DFT results

orthorhombic NbPdSi (Pnma, no. 62), r2SCAN-optimized geometry with lattice parameters b < a < c / PBEsol + Boltzmann transport with a constant mean free path (remark: the same calculation in r2SCAN missed its lab check) / low-field ordinary Hall constant at 295 K for a field applied along the a direction (positive if hole-like) -2.29 ×10⁻¹⁰ m³/C / ordinary Hall coefficient for B ∥ b and ωcτ ≪ 1 at 295 K (RH < 0 for electrons) -3.80 ×10⁻¹⁰ m³/C / ordinary part of the weak-field Hall coefficient at 295 K for H//c (RH < 0 if electron-like) -2.92 ×10⁻¹⁰ m³/C / directionally averaged low-field Hall coefficient R0 at T = 295 K -3.00 ×10⁻¹⁰ m³/C
tetragonal Zr2Ga (I4/mcm, no. 140), r2SCAN-relaxed structure / r2SCAN + Boltzmann transport with a constant mean free path (remark: this method missed its lab check) / low-field ordinary Hall constant at 295 K for a field applied along the a direction (positive if hole-like) 0.793 ×10⁻¹⁰ m³/C / ordinary part of the weak-field Hall coefficient at 295 K for H//c (RH < 0 if electron-like) 3.52 ×10⁻¹⁰ m³/C / directionally averaged low-field Hall coefficient R0 at T = 295 K 1.70 ×10⁻¹⁰ m³/C
D022 TaGa3, r2SCAN-relaxed structure / HSE06 + Boltzmann transport with a constant relaxation time (remark: the same calculation in r2SCAN missed its lab check on Hall coefficients for a constant mean free path; the mean Hall coefficient's sign depends on the scattering that is assumed) / low-field ordinary Hall constant at 295 K for a field applied along the a direction (positive if hole-like) -26.7 ×10⁻¹⁰ m³/C / ordinary part of the weak-field Hall coefficient at 295 K for H//c (RH < 0 if electron-like) 51.9 ×10⁻¹⁰ m³/C / directionally averaged low-field Hall coefficient R0 at T = 295 K -0.486 ×10⁻¹⁰ m³/C
hexagonal PbNbS2 (P63/mmc, no. 194), r2SCAN-relaxed structure / PBEsol + Boltzmann transport with a constant mean free path (remark: the same calculation in r2SCAN missed its lab check; so anisotropic that a polycrystal's value can lie far from the mean) / low-field ordinary Hall constant at 295 K for a field applied along the a direction (positive if hole-like) 11.5 ×10⁻¹⁰ m³/C / ordinary part of the weak-field Hall coefficient at 295 K for H//c (RH < 0 if electron-like) 7.05 ×10⁻¹⁰ m³/C / directionally averaged low-field Hall coefficient R0 at T = 295 K 10.0 ×10⁻¹⁰ m³/C
tetragonal Zr2Ag (I4/mmm, no. 139), r2SCAN-relaxed structure / r2SCAN + Boltzmann transport with a constant relaxation time (remark: this method missed its lab check on Hall coefficients for a constant mean free path; the mean Hall coefficient's sign depends on the scattering that is assumed) / low-field ordinary Hall constant at 295 K for a field applied along the a direction (positive if hole-like) 5.01 ×10⁻¹⁰ m³/C / ordinary part of the weak-field Hall coefficient at 295 K for H//c (RH < 0 if electron-like) 1.12 ×10⁻¹⁰ m³/C / directionally averaged low-field Hall coefficient R0 at T = 295 K 3.71 ×10⁻¹⁰ m³/C
1T-TiTe2 (P-3m1), r2SCAN structure / r2SCAN + Boltzmann transport with a constant relaxation time (remark: this method missed its lab check on Hall coefficients for a constant mean free path; without dispersion, so weakly bound layers or chains may lie too far apart; the lattice has imaginary phonons at 295 K in one or more functionals; the mean Hall coefficient's sign depends on the scattering that is assumed; so anisotropic that a polycrystal's value can lie far from the mean) / low-field ordinary Hall constant at 295 K for a field applied along the a direction (positive if hole-like) -22.7 ×10⁻¹⁰ m³/C / ordinary part of the weak-field Hall coefficient at 295 K for H//c (RH < 0 if electron-like) 22.4 ×10⁻¹⁰ m³/C / directionally averaged low-field Hall coefficient R0 at T = 295 K -7.69 ×10⁻¹⁰ m³/C
KAg2 (P63/mmc), r2SCAN structure / LAK + Boltzmann transport with a constant mean free path (remark: the same calculation in r2SCAN missed its lab check) / low-field ordinary Hall constant at 295 K for a field applied along the a direction (positive if hole-like) -0.955 ×10⁻¹⁰ m³/C / ordinary part of the weak-field Hall coefficient at 295 K for H//c (RH < 0 if electron-like) -4.42 ×10⁻¹⁰ m³/C / directionally averaged low-field Hall coefficient R0 at T = 295 K -2.11 ×10⁻¹⁰ m³/C
rhombohedral Al5Mo (R-3c, no. 167), r2SCAN-relaxed structure / r2SCAN + Boltzmann transport with a constant mean free path (remark: this method missed its lab check) / low-field ordinary Hall constant at 295 K for a field applied along the a direction (positive if hole-like) -3.77 ×10⁻¹⁰ m³/C / ordinary part of the weak-field Hall coefficient at 295 K for H//c (RH < 0 if electron-like) -3.62 ×10⁻¹⁰ m³/C / directionally averaged low-field Hall coefficient R0 at T = 295 K -3.72 ×10⁻¹⁰ m³/C
BaIrIn4 (Pmma), r2SCAN structure, axes b < c < a / PBEsol + Boltzmann transport with a constant mean free path (remark: the same calculation in r2SCAN missed its lab check) / low-field ordinary Hall constant at 295 K for a field applied along the a direction (positive if hole-like) 8.90 ×10⁻¹⁰ m³/C / ordinary Hall coefficient for B ∥ b and ωcτ ≪ 1 at 295 K (RH < 0 for electrons) 15.8 ×10⁻¹⁰ m³/C / ordinary part of the weak-field Hall coefficient at 295 K for H//c (RH < 0 if electron-like) 9.67 ×10⁻¹⁰ m³/C / directionally averaged low-field Hall coefficient R0 at T = 295 K 11.5 ×10⁻¹⁰ m³/C
tetragonal ScZn12 (I4/mmm, no. 139), r2SCAN-relaxed structure / LAK + Boltzmann transport with a constant relaxation time (remark: the same calculation in r2SCAN missed its lab check on Hall coefficients for a constant mean free path; the mean Hall coefficient's sign depends on the scattering that is assumed) / low-field ordinary Hall constant at 295 K for a field applied along the a direction (positive if hole-like) -2.80 ×10⁻¹⁰ m³/C / ordinary part of the weak-field Hall coefficient at 295 K for H//c (RH < 0 if electron-like) 1.08 ×10⁻¹⁰ m³/C / directionally averaged low-field Hall coefficient R0 at T = 295 K -1.51 ×10⁻¹⁰ m³/C
A15 Mo3Sn (Pm-3n), r2SCAN structure / HSE06 + Boltzmann transport with a constant relaxation time (remark: the same calculation in r2SCAN missed its lab check on Hall coefficients for a constant mean free path; the mean Hall coefficient's sign depends on the scattering that is assumed) / normal Hall coefficient at 295 K (low field, negative for n-type conduction) 1.06 ×10⁻¹⁰ m³/C
tetragonal Pd3As (I-4, no. 82), r2SCAN-relaxed structure / r2SCAN + SOC + Boltzmann transport with a constant relaxation time (remark: the same calculation in r2SCAN missed its lab check on Hall coefficients for a constant mean free path; the mean Hall coefficient's sign depends on the scattering that is assumed; so anisotropic that a polycrystal's value can lie far from the mean) / low-field ordinary Hall constant at 295 K for a field applied along the a direction (positive if hole-like) 1.21 ×10⁻¹⁰ m³/C / ordinary part of the weak-field Hall coefficient at 295 K for H//c (RH < 0 if electron-like) 5.63 ×10⁻¹⁰ m³/C / directionally averaged low-field Hall coefficient R0 at T = 295 K 2.69 ×10⁻¹⁰ m³/C
Na (P63/mmc), r2SCAN structure / r2SCAN + Boltzmann transport with a constant mean free path (remark: this method missed its lab check) / low-field ordinary Hall constant at 295 K for a field applied along the a direction (positive if hole-like) -2.35 ×10⁻¹⁰ m³/C / ordinary part of the weak-field Hall coefficient at 295 K for H//c (RH < 0 if electron-like) -2.35 ×10⁻¹⁰ m³/C / directionally averaged low-field Hall coefficient R0 at T = 295 K -2.35 ×10⁻¹⁰ m³/C
Ti2PbC MAX phase, r2SCAN-relaxed structure / r2SCAN + SOC + Boltzmann transport with a constant relaxation time (remark: the same calculation in r2SCAN missed its lab check on Hall coefficients for a constant mean free path; so anisotropic that a polycrystal's value can lie far from the mean) / low-field ordinary Hall constant at 295 K for a field applied along the a direction (positive if hole-like) -7.15 ×10⁻¹⁰ m³/C / ordinary part of the weak-field Hall coefficient at 295 K for H//c (RH < 0 if electron-like) -1.81 ×10⁻¹⁰ m³/C / directionally averaged low-field Hall coefficient R0 at T = 295 K -5.37 ×10⁻¹⁰ m³/C
LaIr2Si2 (P4/nmm), r2SCAN structure / r2SCAN + Boltzmann transport with a constant relaxation time (remark: this method missed its lab check on Hall coefficients for a constant mean free path; so anisotropic that a polycrystal's value can lie far from the mean) / low-field ordinary Hall constant at 295 K for a field applied along the a direction (positive if hole-like) 6.11 ×10⁻¹⁰ m³/C / ordinary part of the weak-field Hall coefficient at 295 K for H//c (RH < 0 if electron-like) 0.024 ×10⁻¹⁰ m³/C / directionally averaged low-field Hall coefficient R0 at T = 295 K 4.08 ×10⁻¹⁰ m³/C
orthorhombic Sc3Ni4Ge4 (Immm, no. 71), r²SCAN geometry, a < b < c setting / r2SCAN + Boltzmann transport with a constant mean free path (remark: this method missed its lab check; the bands' parts of the mean Hall coefficient nearly cancel, so unequal scattering could change even its sign) / low-field ordinary Hall constant at 295 K for a field applied along the a direction (positive if hole-like) 1.18 ×10⁻¹⁰ m³/C / ordinary Hall coefficient for B ∥ b and ωcτ ≪ 1 at 295 K (RH < 0 for electrons) 1.74 ×10⁻¹⁰ m³/C / ordinary part of the weak-field Hall coefficient at 295 K for H//c (RH < 0 if electron-like) 0.202 ×10⁻¹⁰ m³/C / directionally averaged low-field Hall coefficient R0 at T = 295 K 1.04 ×10⁻¹⁰ m³/C
Pd5CdAs (P4/mmm), r2SCAN structure / PBEsol + Boltzmann transport with a constant mean free path (remark: the same calculation in r2SCAN missed its lab check; a component's sign depends on the scattering that is assumed) / low-field ordinary Hall constant at 295 K for a field applied along the a direction (positive if hole-like) 3.37 ×10⁻¹⁰ m³/C / ordinary part of the weak-field Hall coefficient at 295 K for H//c (RH < 0 if electron-like) 0.184 ×10⁻¹⁰ m³/C / directionally averaged low-field Hall coefficient R0 at T = 295 K 2.31 ×10⁻¹⁰ m³/C
orthorhombic CaPtCd (Pnma, no. 62), r2SCAN-optimized geometry with lattice parameters b < a < c / HSE06 + Boltzmann transport with a constant relaxation time (remark: the same calculation in r2SCAN missed its lab check on Hall coefficients for a constant mean free path) / low-field ordinary Hall constant at 295 K for a field applied along the a direction (positive if hole-like) 0.828 ×10⁻¹⁰ m³/C / ordinary Hall coefficient for B ∥ b and ωcτ ≪ 1 at 295 K (RH < 0 for electrons) -1.53 ×10⁻¹⁰ m³/C / ordinary part of the weak-field Hall coefficient at 295 K for H//c (RH < 0 if electron-like) -0.189 ×10⁻¹⁰ m³/C / directionally averaged low-field Hall coefficient R0 at T = 295 K -0.296 ×10⁻¹⁰ m³/C
cubic NbRh3 (Pm-3m, no. 221), r2SCAN-relaxed structure / r2SCAN + Boltzmann transport with a constant mean free path (remark: this method missed its lab check; the bands' parts of the mean Hall coefficient nearly cancel, so unequal scattering could change even its sign) / normal Hall coefficient at 295 K (low field, negative for n-type conduction) 0.959 ×10⁻¹⁰ m³/C
zirconium thallium carbide MAX phase, r2SCAN-relaxed structure / r2SCAN + Boltzmann transport with a constant relaxation time (remark: this method missed its lab check on Hall coefficients for a constant mean free path; so anisotropic that a polycrystal's value can lie far from the mean) / low-field ordinary Hall constant at 295 K for a field applied along the a direction (positive if hole-like) 10.4 ×10⁻¹⁰ m³/C / ordinary part of the weak-field Hall coefficient at 295 K for H//c (RH < 0 if electron-like) 2.81 ×10⁻¹⁰ m³/C / directionally averaged low-field Hall coefficient R0 at T = 295 K 7.88 ×10⁻¹⁰ m³/C
orthorhombic HfPdSi (Pnma, no. 62), r2SCAN-optimized geometry with lattice parameters b < a < c / PBEsol + Boltzmann transport with a constant mean free path (remark: the same calculation in r2SCAN missed its lab check; its Fermi surface is small, so slight doping could change this greatly; the mean Hall coefficient's sign depends on the scattering that is assumed) / low-field ordinary Hall constant at 295 K for a field applied along the a direction (positive if hole-like) -113 ×10⁻¹⁰ m³/C / ordinary Hall coefficient for B ∥ b and ωcτ ≪ 1 at 295 K (RH < 0 for electrons) 86.0 ×10⁻¹⁰ m³/C / ordinary part of the weak-field Hall coefficient at 295 K for H//c (RH < 0 if electron-like) 51.6 ×10⁻¹⁰ m³/C / directionally averaged low-field Hall coefficient R0 at T = 295 K 8.24 ×10⁻¹⁰ m³/C
tetragonal Pt3Ga (I4/mcm, no. 140), r2SCAN-relaxed structure / r2SCAN + Boltzmann transport with a constant relaxation time (remark: this method missed its lab check on Hall coefficients for a constant mean free path; the lattice has imaginary phonons at 295 K in one or more functionals; the mean Hall coefficient's sign depends on the scattering that is assumed) / low-field ordinary Hall constant at 295 K for a field applied along the a direction (positive if hole-like) 0.035 ×10⁻¹⁰ m³/C / ordinary part of the weak-field Hall coefficient at 295 K for H//c (RH < 0 if electron-like) 1.19 ×10⁻¹⁰ m³/C / directionally averaged low-field Hall coefficient R0 at T = 295 K 0.420 ×10⁻¹⁰ m³/C
hexagonal Re2N (P63/mmc, no. 194), r2SCAN-relaxed structure / HSE06 + Boltzmann transport with a constant mean free path (remark: the same calculation in r2SCAN missed its lab check) / low-field ordinary Hall constant at 295 K for a field applied along the a direction (positive if hole-like) -1.95 ×10⁻¹⁰ m³/C / ordinary part of the weak-field Hall coefficient at 295 K for H//c (RH < 0 if electron-like) -2.21 ×10⁻¹⁰ m³/C / directionally averaged low-field Hall coefficient R0 at T = 295 K -2.04 ×10⁻¹⁰ m³/C
filled skutterudite LaOs4P12 (Im-3), r2SCAN structure / LAK + Boltzmann transport with a constant relaxation time (remark: the same calculation in r2SCAN missed its lab check on Hall coefficients for a constant mean free path) / normal Hall coefficient at 295 K (low field, negative for n-type conduction) 15.6 ×10⁻¹⁰ m³/C